First-principles data

With DFT (PBEsol), we obtain for Ru diffusion along the fcc Cu Σ3[1-10](112) STGB (remark: the same calculation in r2SCAN missed its lab check; may depend on the cell's width) a migration barrier of the Ru interstitial or interstitialcy (along [1-10]) of 1.00 eV.